Simulation summary

compound  system  theory  remark  result
the aqueous cleavage of the Si-O bond of SiF3-OSi(OH)3 (a cluster model of SiO2) by HF  3 further explicit waters, etchant at 1 mol/L, associative path  ωB97M-V/SMD//B3LYP-D4  this method missed its lab check  E_elec(RC) rel. to isolated reactants -37.7 kJ/mol; electronic energy of the first transition state (Si–F bond formation with hydrogen transfer) with respect to the isolated reactants -34.1 kJ/mol; electronic energy change from the separated reactants to the first intermediate (adduct) -77.7 kJ/mol; electronic energy of the second transition state relative to the separated reactants (Si-O forms and H transfer) -53.6 kJ/mol; electronic energy of the second intermediate (adduct) relative to the isolated reactants -66.9 kJ/mol; electronic energy of the third transition state (hydrogen transfer) with respect to the separated reactants -68.0 kJ/mol
aqueous cleavage of the Si-C bond of Si(OH)3-CH=CH2 (a cluster model of a low-k film, as made or after a plasma) by acid hydrolysis with H3O⁺  direct mechanism with no adduct intermediate, 3 additional explicit waters, etchant concentration 1 mol/L  ωB97M-V/SMD//B3LYP-D4  this method missed its lab check; probably too high, as the hydronium must stay beside the bond  E_elec(RC) rel. to isolated reactants -40.0 kJ/mol; electronic energy of the first transition state relative to the separated reactants (H transfer) 75.8 kJ/mol; electronic energy of the intermediate relative to the separated reactants (with the bond whole) 25.6 kJ/mol; electronic energy of the second transition state relative to the separated reactants (Si-O forms and Si-C breaks) 37.9 kJ/mol; electronic energy ΔE of the product complex referenced to the free reactants -117.3 kJ/mol
Si–C scission (cluster: Si(OSiH3)(OH)2-CH3, model for: low-k OSG, etchant: HF, solvent: water)  3 additional explicit H₂O, etchant at 1 mol L⁻¹, associative reaction path  ωB97M-V/SMD//B3LYP-D4  this method missed its lab check  E_elec(RC) rel. to isolated reactants -36.6 kJ/mol; electronic energy of the first saddle point (Si–F bond making with 4 H transfers) relative to the separated-reactant asymptote 55.6 kJ/mol; Eel(adduct intermediate) − Eel(separated reactants) -17.3 kJ/mol; TS2 electronic energy referenced to the free reactants (Si-C bond-breaking step involving 3 H transfers) 106.8 kJ/mol; electronic energy ΔE of the product complex referenced to the free reactants -139.4 kJ/mol
aqueous cleavage of the Si-O bond of Si(CH=CH2)(OH)2-OSiH3 (a cluster model of a low-k film or a silane's monolayer) by water (helped by H3PO4)  3 additional explicit H₂O, etchant at 1 mol L⁻¹, associative reaction path  ωB97M-V/SMD//B3LYP-D4  this method missed its lab check  E_elec(RC) rel. to isolated reactants -50.0 kJ/mol; electronic energy of TS1 (Si–O bond formation) relative to the isolated reactants -3.9 kJ/mol; electronic energy change from the separated reactants to the first intermediate (adduct) -4.9 kJ/mol; Eel(TS2, H transfer) − Eel(separated reactants) 9.5 kJ/mol; electronic energy of the second intermediate (adduct) relative to the isolated reactants 13.0 kJ/mol; electronic energy of TS3 (Si–O bond cleavage and H transfer) relative to separated reactants 16.5 kJ/mol
neutral Si–O bond hydrolysis in Si(OH)3–OSiH3 (SiO2 cluster model) in water  1 further explicit water, in pure water, associative path  ωB97M-V/SMD//B3LYP-D4  this method missed its lab check  E_elec(RC) rel. to isolated reactants -36.8 kJ/mol; electronic energy of TS1 (Si–O bond formation) relative to the isolated reactants 42.7 kJ/mol; Eel(adduct intermediate) − Eel(separated reactants) 34.3 kJ/mol; TS2 electronic energy referenced to the free reactants (Si-O bond-breaking step involving 2 H transfers) 54.6 kJ/mol; electronic energy ΔE of the product complex referenced to the free reactants -18.8 kJ/mol
HF2⁻-mediated Ge–O bond breaking with NH4⁺ participation in the GeO2 model compound Ge(OH)3-OGe(OH)3 in water  3 extra explicit H2O, [preassociated etchant] = 1 M, associative mechanism  ωB97M-V/SMD//B3LYP-D4  this method missed its lab check  E_elec(RC) rel. to isolated reactants -65.6 kJ/mol; electronic energy of TS1 (Ge–F bond formation) relative to the isolated reactants -56.5 kJ/mol; electronic energy change from the separated reactants to the first intermediate (adduct) -79.6 kJ/mol; Eel(TS2, H transfer) − Eel(separated reactants) -77.8 kJ/mol; electronic energy of the second intermediate (adduct) relative to the isolated reactants -83.7 kJ/mol; third-step (Ge–O bond scission) transition-state electronic energy relative to the reactants at infinite separation -66.7 kJ/mol
HCl-mediated Si–O bond scission in the SiO2 model cluster Si(OH)2F-OSi(OH)3 in water  3 extra explicit H2O, [preassociated etchant] = 1 M, associative mechanism  ωB97M-V/SMD//B3LYP-D4  this method missed its lab check  E_elec(RC) rel. to isolated reactants -69.9 kJ/mol; electronic energy of the first transition state (Si–Cl bond formation with hydrogen transfer) with respect to the isolated reactants 8.7 kJ/mol; Eel(adduct intermediate) − Eel(separated reactants) 6.4 kJ/mol; ΔE(TS2, Si–O cleavage) relative to separated reactants 14.9 kJ/mol; electronic energy ΔE of the product complex referenced to the free reactants -5.6 kJ/mol
aqueous-phase silicon–oxygen bond cleavage by HF in hydrogen silsesquioxane modeled as the SiH2(OSiH3)–OSiH3 cluster  3 additional explicit H₂O, etchant at 1 mol L⁻¹, associative reaction path  ωB97M-V/SMD//B3LYP-D4  this method missed its lab check  E_elec(RC) rel. to isolated reactants -20.1 kJ/mol; electronic energy of the first saddle point (Si–F bond making with 2 H transfers) relative to the separated-reactant asymptote -7.7 kJ/mol; Eel(adduct intermediate) − Eel(separated reactants) -15.4 kJ/mol; TS2 electronic energy referenced to the free reactants (Si-O bond-breaking step involving 2 H transfers) -12.8 kJ/mol; electronic energy ΔE of the product complex referenced to the free reactants -31.4 kJ/mol
cleavage of the Si–Si bond in the Si cluster model SiH2(OH)-SiH3 by aqueous OH⁻  3 additional explicit H₂O, etchant at 1 mol L⁻¹, associative reaction path  ωB97M-V/SMD//B3LYP-D4  this method missed its lab check  E_elec(RC) rel. to isolated reactants -76.2 kJ/mol; electronic energy of TS1 (Si–O bond formation) relative to the isolated reactants -31.6 kJ/mol; electronic energy change from the separated reactants to the first intermediate (adduct) -61.8 kJ/mol; relative electronic energy of TS2 (Si–Si scission, separated reactants = 0) -51.9 kJ/mol; electronic energy of the bond-cleaved second intermediate (new substituent at the center) measured from the reactants at infinite separation -78.3 kJ/mol; electronic energy of the third transition state (hydrogen transfer) with respect to the separated reactants -65.1 kJ/mol
H3PO4-aided aqueous reaction of water with the SiO2 model cluster Si(OH)3-OSi(OH)3 that breaks the Si–O bond  3 additional explicit H₂O, etchant at 1 mol L⁻¹, associative reaction path  ωB97M-V/SMD//B3LYP-D4  this method missed its lab check  E_elec(RC) rel. to isolated reactants -76.5 kJ/mol; electronic energy of TS1 (Si–O bond formation) relative to the isolated reactants -21.6 kJ/mol; electronic energy change from the separated reactants to the first intermediate (adduct) -26.1 kJ/mol; Eel(TS2, H transfer) − Eel(separated reactants) 10.5 kJ/mol; electronic energy of the third transition state relative to the separated reactants (Si-O breaks and 2 H transfers) 20.5 kJ/mol; electronic energy ΔE of the product complex referenced to the free reactants -61.7 kJ/mol
the aqueous cleavage of the Si-O bond of Si(OH)2F-OSiH3 (a cluster model of SiO2) by acid hydrolysis with H3O⁺  1 further explicit water, etchant at 1 mol/L, associative path  ωB97M-V/SMD//B3LYP-D4  this method missed its lab check; with so few waters the separated reactants lie too high, so the etchant seems too reactive  E_elec(RC) rel. to isolated reactants -28.6 kJ/mol; electronic energy of the first transition state (Si–O bond formation with hydrogen transfer) with respect to the isolated reactants 15.8 kJ/mol; Eel(adduct intermediate) − Eel(separated reactants) 14.0 kJ/mol; electronic energy ΔE of the product complex referenced to the free reactants -5.9 kJ/mol
HF-mediated In–O bond scission in the In2O3 model cluster In(OH)F(H2O)-OIn(OH)2(H2O) in water  3 added explicit waters, c(etchant) = 1 mol/L, via initial addition of the new group to the metal  ωB97M-V/SMD//B3LYP-D4  this method missed its lab check; includes the metal's uptake of water; the metal may hold too few waters; forms with a further bridge, which can be much lower, were left out  E_elec(RC) rel. to isolated reactants -137.7 kJ/mol; electronic energy of TS1 (In–F bond formation) relative to the isolated reactants -121.5 kJ/mol; electronic energy of the uncleaved intermediate with a new non-water group attached to the metal, relative to the sum of the isolated reactant energies -161.4 kJ/mol; ΔE(TS2, In–O cleavage) relative to separated reactants -119.6 kJ/mol; electronic energy ΔE of the product complex referenced to the free reactants -118.8 kJ/mol